zinc-blende Sn₀.₅Ge₀.₅ by AM05 -> bulk modulus 51 GPa
Ru₃Co₃Ni₂ (Immm, orthorhombic), on the lattice of Fe3Co3Ni2 by r²SCAN (remark: doubtful) -> bulk modulus 287 GPa
NiMn₂NbO₆ (P1, triclinic) by CHGNet 0.3.0 (machine-learned potential) -> bulk modulus 118 GPa
Rb2SBr4 (I4/mmm) by r²SCAN -> bulk modulus 11 GPa
SrCu₄P₃ (P4/mmm, tetragonal) by PET-OMat-S (machine-learned potential) -> bulk modulus 95 GPa
MoTeSe (Pmn2₁, orthorhombic) by PET-OMat-S (machine-learned potential) -> bulk modulus 93 GPa
Pd₂AgSb (P4/mmm, tetragonal) by PET-OMat-S (machine-learned potential) (remark: doubtful: it relaxed to a cell whose proportions differ from the given one's by over 8%) -> bulk modulus 117 GPa
RuAu₅ (C2/m, monoclinic) by PET-OMat-S (machine-learned potential) -> bulk modulus 144 GPa
Li₂MnCl₄ (I4̄, tetragonal) by PET-OMat-S (machine-learned potential) -> bulk modulus 13 GPa
WAs (Cmcm, orthorhombic) by r²SCAN -> bulk modulus 210 GPa
CaLaIn₄ (F4̄3m, cubic) by GGA-PBEsol -> bulk modulus 54 GPa
Al₅PtNi₂ (I4/mmm, tetragonal) by HSE06 -> bulk modulus 156 GPa
W₂TiS₅Te (Cm, monoclinic) by PET-MAD-S 1.6+D3(BJ) (machine-learned potential) -> bulk modulus 42 GPa
SrPtH₄ (Immm, orthorhombic) by HISS -> bulk modulus 42 GPa
BaEu₄Y₄ (I4/mmm, tetragonal) by SevenNet-0 (machine-learned potential) -> bulk modulus 21 GPa
Pt₅CuP (P4/mmm, tetragonal) by r²SCAN -> bulk modulus 236 GPa